crystal	space group	method	computed band gap [eV]
rhombohedral Sr<sub>4</sub>GeO<sub>6</sub>	R-3c	DFT (r2SCAN)	3.49